First-principles data

According to DFT-PBEsol, NaSc27Sb6N24 in No. 157 has a formation energy from the elements of -1.81 eV/atom.
According to DFT-r2SCAN, CsLiBa2TiNb2O10 in No. 12 has a formation energy from the elements of -3.03 eV/atom.